{"compound": "atomic N adsorbed on fluorinated bixbyite Y2O3(111), with 9.3 F per nm²", "system": "coverage 0.52 per nm²", "method": "r²SCAN+rVV10", "remark": "one of several forms of this termination; a bond of the surface opens", "shortest adsorbate–surface N–Y distance [Å]": 2.24, "shortest adsorbate–surface N–O distance [Å]": 1.33}